Computed values

When a BaFe2H6(10-11) slab (P6/mmm) (9.2 Å film) is calculated with HSE06, the net magnetic moment μ is 0.62 μB/atom.
We ran WC on EuIrPt (Imma) and found that its net magnetic moment μ is 2.21 μB/atom.
When an UPdIn(10-10) slab (P-62m) (6.2 Å film) is calculated with r²SCAN+SOC, the net magnetic moment μ is 1.01 μB/atom.
We ran PBEsol on Pt6Ni5Si (Cmmm) and found that its net magnetic moment μ is 0.32 μB/atom.